We ran r2SCAN+rVV10 on Rb2K2I (P-3m1, No. 164) and found that its volume is 69 Å³ per atom.

We ran hybrid DFT (HSE06) on AuSbTe2 (P3m1) and found that its volume is 31 Å³ per atom.